Simulation summary

r2SCAN predicts that MgEu2Cl6 (space group No. 147) has an E_form of -2.5 eV/atom.